Y2HfIr3 [P4/mmm, #123] was studied in r2SCAN meta-GGA, where its a equals 3.258 Å and its c lattice constant equals 10.79 Å.